First-principles data

[rev-vdW-DF2] a-SiO₂ surface at a coverage of 4.1 OH/nm², band of the twist of CH2 bonded to C and N (the lower in wavenumber of 2 such; one mode per cell) at the reacting site after the step O-H* + SiMe3(NEt2) → O-SiMe2(NEt2)* + CH4, simulation cell of 1.5 nm² (remark: such values missed their lab check in r2SCAN+rVV10; one small patch, and a learned potential made the glass; the product may have lower forms): harmonic frequency = 1290 cm-1